First-principles data

r2SCAN meta-GGA run on orthorhombic CuAlWNb (space group No. 25) finished: mass density = 10.02 g/cc, nearest-neighbor distance averaged over all atoms = 2.680 Å, lattice parameter a = 2.793 Å, unit-cell edge length b = 4.450 Å, length of lattice vector c = 4.895 Å, mean Al-site bond distance (CN = 12) = 2.777 Å